Calculated properties

With PBEsol+SOC, we obtain for FePdPt$_2$ in Pmmm (on the lattice of FePt2Ni) a density of states within about 0.2 eV of the Fermi level of 0.983 states/eV per atom, a largest spin moment on one atom of 2.809 μB and a largest orbital moment on one atom, in size of 0.065 μB.
With BLYP, we obtain for ordered Hf$_2$In$_{0.5}$Ga$_{0.5}$ in C2/m (remark: doubtful: the average over energy may be far from the value at the Fermi level itself, and can even change the other way) a density of states within about 0.2 eV of the Fermi level of 0.611 states/eV per atom.